Computed values

Sr2MgSe2F2 (I4/mmm, No. 139) was studied in r2SCAN, where its magnetization M equals 0.0 Bohr magnetons per atom. Ru2GaP (P2_1, No. 4) was studied in r2SCAN+rVV10, where its magnetization M equals 0.0 Bohr magnetons per atom.